Calculated properties

* GaMgPdRh (F-43m, #216): HSE12s B<sub>0</sub> 155 GPa
* ordered TiTa<sub>0.5</sub>Nb<sub>0.5</sub>N<sub>2</sub> (P3m1, #156): DFT (PBEsol) B<sub>0</sub> 229 GPa
* Al<sub>3</sub>PtTi<sub>2</sub> (Cmmm, #65): hybrid DFT (HSE06) B<sub>0</sub> 147 GPa
* Au<sub>2</sub>PdZn (P4mm, #99): PET-OMat-S (machine-learned potential) B<sub>0</sub> 131 GPa
* PtTe<sub>2</sub>Ti<sub>6</sub> (P-62m, #189): DFT (PBEsol) B<sub>0</sub> 136 GPa
* AuCuSnZr (Pmmm, #47): DFT (PBEsol) B<sub>0</sub> 132 GPa
* GaIn<sub>2</sub>Zr (I4/mmm, #139): PET-OMAD-S (machine-learned potential) B<sub>0</sub> 90 GPa
* ordered CdS<sub>0.25</sub>Se<sub>0.25</sub>Te<sub>0.5</sub> (P-42m, #111): Stillinger-Weber (force field) B<sub>0</sub> 48 GPa
* Br<sub>2</sub>ClI<sub>3</sub>K<sub>2</sub>Zr (Cm, #8): PBE0 B<sub>0</sub> 6 GPa
* InB3As2Sb2 (C2): DFT (PBEsol) B<sub>0</sub> 92 GPa
* Ag<sub>2</sub>Pd<sub>5</sub>Pt (P2/m, #10): EAM (force field) B<sub>0</sub> 166 GPa
* ClF<sub>3</sub>Pt<sub>2</sub>Te<sub>2</sub> (P1, #1): rVV10 B<sub>0</sub> 27 GPa
* half-Heusler MgPtSb (F-43m, #216): DFT (PBEsol) B<sub>0</sub> 103 GPa
* B<sub>3</sub>BiP<sub>2</sub> (P3m1, #156): DFT (PBEsol) B<sub>0</sub> 128 GPa
* ordered InP<sub>0.6</sub>Sb<sub>0.4</sub> (Imm2, #44): DFT (PBEsol) B<sub>0</sub> 55 GPa
* Sr2AuCuAs2 (P-6m2): PET-MAD-S 1.6 (machine-learned potential) B<sub>0</sub> 59 GPa
* FeHfNiSi<sub>2</sub> (I-4m2, #119): MACE-MPA-0 (machine-learned potential) B<sub>0</sub> 173 GPa
* Ge<sub>4</sub>IrNi<sub>2</sub> (R-3m, #166): DFT (PBEsol) B<sub>0</sub> 147 GPa
* Na2SrS2 (P-3m1): DFT (PBEsol) B<sub>0</sub> 39 GPa
* ordered Ga<sub>0.2</sub>Sc<sub>0.6</sub>Al<sub>0.2</sub>N (P1, #1): DFT (PBEsol) B<sub>0</sub> 162 GPa
* LaZnGa2 (R-3m): DFT (PBEsol) B<sub>0</sub> 73 GPa
* Al3PAs2 (Imm2): PET-MAD-S 1.6 (machine-learned potential) B<sub>0</sub> 71 GPa
* Sn7Se2Te5 (C2/m): MACE-MPA-0 (machine-learned potential) B<sub>0</sub> 39 GPa
* B3NP2 (Imm2): PET-MAD-S 1.6 (machine-learned potential) B<sub>0</sub> 202 GPa
* half-Heusler NbRhSn: DFT (PBEsol) B<sub>0</sub> 174 GPa
* AlHfZr (P6<sub>3</sub>/mmc, #194): hybrid DFT (HSE06) B<sub>0</sub> 113 GPa
* AsCa<sub>2</sub>MgN (P4/mmm, #123): PET-OMAD-S (machine-learned potential) B<sub>0</sub> 73 GPa
* AuLaPd<sub>2</sub> (R-3m, #166): DFT (PBEsol) B<sub>0</sub> 84 GPa
* GeIn<sub>4</sub>S<sub>3</sub> (I4/mmm, #139): hybrid DFT (HSE06) B<sub>0</sub> 66 GPa
* AlGaInP<sub>3</sub> (Cc, #9): GFN1-xTB (tight binding) B<sub>0</sub> 72 GPa
* ordered InP<sub>0.5</sub>As<sub>0.25</sub>Sb<sub>0.25</sub> (P3m1, #156): DFT (PBEsol) B<sub>0</sub> 56 GPa
* AsGaNi (F-43m, #216): DFT (PBEsol) B<sub>0</sub> 123 GPa